Calculated properties

Ge-I (110) surface, 10.0 Å film, hydrogen-capped | MACE-MPA-0 (machine-learned potential) | surface energy γ relative to the bulk crystal and gas-phase H2 0.346 J/m2
SiGe (001) surface [C2/c, monoclinic], 9.6 Å film, hydrogen-capped | r2SCAN+rVV10 (remark: doubtful: it includes the strain energy of another functional's geometry) | surface energy γ relative to the bulk crystal and gas-phase H2 0.313 J/m2
2H-SiC (10-10) surface, 10.7 Å film, hydrogen-capped | optB88-vdW (remark: doubtful: it includes the strain energy of another functional's geometry) | surface energy γ relative to the bulk crystal and gas-phase H2 0.090 J/m2